DFT results

formula  space group  case  theory  remark  result
Sc2SeTe2  #160  +2.4% (0001) biaxial strain, out-of-plane dimension fixed  HSE06 hybrid DFT  -  calculated band gap 1.29 eV
Y3CoZn2  #123  external pressure of 3 GPa  optPBE-vdW  doubtful: the average over energy may be far from the value at the Fermi level itself, and can even change the other way  DOS within ~0.2 eV of E_F 0.766 states/eV per atom
Fe3Si4  C2/m  no spin  SCAN  -  calculated band gap 0.00 eV
ScAl3S4F4  P3m1  -  GAM  -  electron effective mass 1.31 m_e